DFT results

Q: What does PBEsol give for Ir_Al in theta-copper dialuminide (remark: not checked against measurements)?
A: The change in formation energy at a hydrostatic volume change of -1.5% is -57 meV, the change in formation energy at a hydrostatic volume change of +1.5% is 57 meV, the change in formation energy at -2% biaxial strain in the (001) plane is 17 meV, the change in formation energy at +2% biaxial strain in the (001) plane is -120 meV, the change in formation energy at -1% strain under uniaxial stress along [100] is 2 meV and the change in formation energy at +1% strain under uniaxial stress along [100] is -19 meV.